Calculated properties

* 4H-silicon carbide, substitutional vanadium on the Si site next to a native C interstitial, 4H polytype, charge +1, spin 1, on the quasi-cubic site of Si, about C3v symmetry, nucleus: C with 1 C at 1.32 Å and 3 Si at 1.92 Å, 3.07 Å from the atom with the most spin: PBEsol on HSE06 geometries (remark: the ground state is unsure) A_iso(¹³C) -3.79 MHz, ¹³C anisotropic hyperfine parameter b (A∥ = a + 2b) -1.93 MHz, atomic spin population (Voronoi partitioning) 0.102 electrons
* C (Fd-3m), Mg on C's site next to interstitial H, charge +1, spin 1, about C3v symmetry, nucleus: C with 4 C at 1.50 to 1.55 Å, 2.34 Å from the atom with the most spin, mean of 3 alike: DD-PBE0 on HSE06 geometries A_iso(¹³C) 7.46 MHz, ¹³C anisotropic hyperfine parameter b (A∥ = a + 2b) 1.84 MHz, atomic spin population (Voronoi partitioning) 0.025 electrons